Within ωB97M-V//ωB97X-D3(BJ), the gas-phase dissociative ionization e⁻ + SnCl(OH) → Sn(OH) + Cl⁺ + 2 e⁻ (remark: not checked against measurements) is found to have a thermochemical threshold energy at 0 K of 17.14 eV. the production of NH₂⁻ plus SeCl by dissociative attachment of a free electron to vapor-phase SeCl(NH₂) was studied in r2SCAN-D4//ωB97X-D3(BJ) (remark: not checked against measurements), where its thermochemical threshold energy at 0 K equals 1.96 eV.